Computed values

Zn6Se5O (P31m) was studied in r²SCAN, where its formation enthalpy equals -0.9 eV/atom.

Within MS-PBEl, W₈AlC₃ (#89) is found to have a mean atomic volume of 13 Å3/atom.

YTeH (#187) (-2.4% uniaxial strain parallel to [0001]) was studied in GGA-PBEsol, where its computed minimum direct band gap equals 1.261 eV.

Within MACE-MPA-0 (machine-learned potential), Ba₂OsBiO₆ (#148) (+1.5% uniaxial strain parallel to [1-100]) (remark: not the ground state) is found to have a strain energy of 0.889 meV/atom and a uniaxial stress (tension positive) of 1.395 GPa.

LiNbS₃ (#38) was studied in HSE (remark: doubtful: it includes the strain energy of another functional's geometry), where its formation enthalpy equals -0.9 eV/atom.

Within GGA-PBEsol, Ta₂MoN₃ (#190) is found to have a frequency of the lowest Γ-point optical mode (negative values denote imaginary frequencies) of 135.2 cm^-1.

Within DFT-LDA, MgHgZnSe₃ (#25) is found to have a harmonic average of the effective mass of holes over crystal directions of 0.155 m0.

Within GGA-PBEsol, KTaP₂ (#122) is found to have a harmonic average of the effective mass of holes over crystal directions of 0.560 m0.

fluorite-type CuAl₂ was studied in HSE, where its electronic density of states near the Fermi level (within about 0.4 eV) equals 0.250 states/eV per atom and its highest Gamma-point phonon wavenumber of the calculated cell equals 318.6 cm^-1.

MgIn2Sc3Cu6 (Immm) was studied in HSE, where its electronic density of states near the Fermi level (within about 0.4 eV) equals 0.379 states/eV per atom and its energy of mixing ΔE_mix (reference states: MgScCu₂ and InScCu₂, both in space group Fm-3m) equals 3.952 meV/atom.

Within GGA-PBEsol, Ti₃Ru₂Ga (#123) is found to have a formation enthalpy of -0.6 eV/atom.

Y2Cu2GeSn (P3m1) was studied in r²SCAN (remark: doubtful), where its electron-phonon resistivity at 300 K equals 33 uOhm cm.